DFT results

## Y3Zr2N4 in P-3m1, W substituting for Zr, 1 in 8
r2SCAN results
ΔE_sub: 3.97 eV

## K2Mg3SiP4 in C2, No. 5, Sb-on-Mg substitution (Sb_{Mg}) (site 1 of 3), sublattice concentration 1/9
LDA results
remark: doubtful: it includes the strain energy of another functional's geometry
ΔE_sub: 3.12 eV

## Cd7S2Se3Te2 in Cm, I substituting for Te (site 1 of 2), 1 in 6
BLYP results
remark: doubtful: it includes the strain energy of another functional's geometry
ΔE_sub: 0.00 eV

## intermetallic NbIr in P4/mmm, No. 123, Ba-on-Nb substitution (Ba_{Nb}), sublattice concentration 1/16
PBEsol results
ΔE_sub: 4.44 eV

## intermetallic ScZrIn in P63/mmc, No. 194, Sn-on-In substitution (Sn_{In}), sublattice concentration 1/12
PBEsol results
ΔE_sub: -0.80 eV

## silver aluminum tin selenide AgAlSnSe4 in Imma, No. 74, Hg-on-Al substitution (Hg_{Al}), sublattice concentration 1/4
TPSS results
remark: doubtful: it includes the strain energy of another functional's geometry
ΔE_sub: 2.61 eV

## intermetallic Rh5Pt7 in C2/m, No. 12, Al-on-Pt substitution (Al_{Pt}) (next to 6 Pt and 6 Rh), sublattice concentration 1/21
PET-MAD-S 1.6 (machine-learned potential) results
ΔE_sub: -2.29 eV

## magnesium gallium nitride Mg6Ga5N in R-3c, No. 167, Al-on-Ga substitution (Al_{Ga}) (10-fold site), sublattice concentration 1/10
r2SCAN results
ΔE_sub: 0.41 eV

## Ag2HgSiS2Se2 in Fmm2, No. 42, As-on-S substitution (As_{S}), sublattice concentration 1/8
r2SCAN results
ΔE_sub: 1.41 eV

## GeAs2Te4 in R-3m, No. 166, vanadium-on-Ge substitution, sublattice concentration 1/4
HSE06 results
remark: doubtful: it includes the strain energy of another functional's geometry
ΔE_sub: -1.79 eV

## TiPt4Pd3Si8 in Pm, Ru substituting for Pt (site 3 of 4), 1 in 8
HSE06 results
ΔE_sub: -0.11 eV

## ordered Zr0.5Ti0.5Te2 in P2/m, No. 10, Sc-on-Ti substitution (Sc_{Ti}), sublattice concentration 1/4
r2SCAN-L results
remark: doubtful: it includes the strain energy of another functional's geometry
ΔE_sub: -1.13 eV